First-principles data

According to r²SCAN, Mo in place of Ru at the RuAl(110) / TaN(0001) (WC-type, Ta-terminated) coincidence interface (one impurity atom per 1.51 nm², near-coincidence match of 6:10 surface cells, in-plane rotation 24.7°, misfit accommodated by straining TaN 1.6% and -0.5%) (remark: not checked against measurements; an idealized interface, with no sites tried inside the TaN; its electronic state is unsure; the host has moments that may be an artifact; the conductor would break within itself first) has a bulk-to-free-surface segregation energy of a substitutional solute, bulk RuAl to RuAl fracture surface (negative ⇒ segregation favoured) of -0.94 eV.